Computed values

compound  system  theory  remark  isotropic ³¹P hyperfine coupling constant [MHz]  ³¹P anisotropic hyperfine coupling constant b (A∥ = a + 2b) [MHz]
gallium(III) phosphide (GaP)  V_{Ga}–V_{P} center, charge +2, spin 1, about Cs symmetry, nucleus: P with 4 Ga at 2.36 to 2.37 Å, 3.87 Å from the atom with the most spin  HSE06  the isotropic part lacks core polarization  15.6  7.57